Simulation summary

- In3GaNSb3 (Pm): HSE calculated energy band gap 0.00 eV
- ordered In₀.₁Ga₀.₁Al₀.₈As₀.₄P₀.₆ (Pm, #6), biaxial ε_∥ = +0.75%, (001) plane: WC (remark: doubtful) conduction-band effective mass 0.33 m_e
- Co2 Cu2 Pt1 (R-3m, #166): EAM (force field) (remark: without LO-TO splitting) highest phonon wavenumber at q = 0 (without LO–TO splitting) 273 cm⁻¹
- ordered Mg₀.₄Cd₀.₂Zn₀.₄Te (I-4m2, #119): r²SCAN conduction-band effective mass 0.15 m_e
- BaCrV2O8 (P-3m1): GGA-PBEsol atomic volume 14.9 Å3/atom
- Mg3Zn3S2Se4 (P3m1): GGA-PBEsol atomic volume 23.1 Å3/atom
- Cd9 Li1 (Pmmm, #47): GGA-PBEsol density of electronic states g(E) within roughly 0.2 eV on either side of the Fermi level 0.323 states/eV per atom
- Mn4PAs3 (Pm), +2.4% uniaxial strain along [001]: MACE-MPA-0 (machine-learned potential) atomic volume 13.8 Å3/atom